First-principles data

According to r2SCAN + SOC, YGeF₇ [P2₁/c, no. 14] has a hole-band spin splitting of 0.00 meV, a spin-splitting parameter α of the valence band of 0.00 eV Å, a spin-orbit-induced spin splitting in the conduction band of 0.00 meV and a spin-splitting strength α in the conduction band of 0.00 eV Å.

According to r2SCAN + SOC, Hg₁₁Ga₄P₄Cl₁₆ [C2/m, no. 12] has a hole-band spin splitting of 0.00 meV, a spin-splitting parameter α of the valence band of 0.00 eV Å, a spin-orbit-induced spin splitting in the conduction band of 0.00 meV and a spin-splitting strength α in the conduction band of 0.00 eV Å.

At the r2SCAN + SOC level, C₁₅H₁₇O₄P [P2₁, no. 4] shows a hole-band spin splitting of 0.00 meV and a spin-orbit-induced spin splitting in the conduction band of 0.00 meV.

At the r2SCAN + SOC level, La₂YScSe₆ [P2₁/c, no. 14] shows a hole-band spin splitting of 0.00 meV, a spin-splitting parameter α of the valence band of 0.00 eV Å, a spin-orbit-induced spin splitting in the conduction band of 0.00 meV and a spin-splitting strength α in the conduction band of 0.00 eV Å.

According to r2SCAN + SOC, LiCuThS₃ [Cmcm, no. 63] has a hole-band spin splitting of 0.00 meV, a spin-splitting parameter α of the valence band of 0.00 eV Å, a spin-orbit-induced spin splitting in the conduction band of 0.00 meV and a spin-splitting strength α in the conduction band of 0.00 eV Å.

At the r2SCAN + SOC level, FrIn₃Br₈ [P3̄m1, no. 164] shows a hole-band spin splitting of 0.00 meV, a spin-splitting parameter α of the valence band of 0.00 eV Å, a spin-orbit-induced spin splitting in the conduction band of 0.00 meV and a spin-splitting strength α in the conduction band of 0.00 eV Å.

According to r2SCAN + SOC, C₁₅H₁₆N₄O₂ [Cc, no. 9] has a hole-band spin splitting of 1 meV and a spin-orbit-induced spin splitting in the conduction band of 0.00 meV.

According to r2SCAN + SOC, MgAs₂O₆ [P3̄1m, no. 162] has a hole-band spin splitting of 0.00 meV, a spin-splitting parameter α of the valence band of 0.00 eV Å, a spin-orbit-induced spin splitting in the conduction band of 0.00 meV and a spin-splitting strength α in the conduction band of 0.00 eV Å.

According to r2SCAN + SOC, C₁₆H₁₁BrN₂O₃ [P1̄, no. 2] has a hole-band spin splitting of 0.00 meV, a spin-splitting parameter α of the valence band of 0.00 eV Å, a spin-orbit-induced spin splitting in the conduction band of 0.00 meV and a spin-splitting strength α in the conduction band of 0.00 eV Å.

According to r2SCAN + SOC, GeRuSe [Pmn2₁, no. 31] has a hole-band spin splitting of 0.00 meV and a spin-orbit-induced spin splitting in the conduction band of 53 meV.

At the r2SCAN + SOC level, BaCd₂(PO₄)₂ [R3̄, no. 148] shows a hole-band spin splitting of 0.00 meV, a spin-splitting parameter α of the valence band of 0.00 eV Å, a spin-orbit-induced spin splitting in the conduction band of 0.00 meV and a spin-splitting strength α in the conduction band of 0.00 eV Å.

According to r2SCAN + SOC, C₁₆H₁₂F₃NO₃ [P1̄, no. 2] has a hole-band spin splitting of 0.00 meV, a spin-splitting parameter α of the valence band of 0.00 eV Å, a spin-orbit-induced spin splitting in the conduction band of 0.00 meV and a spin-splitting strength α in the conduction band of 0.00 eV Å.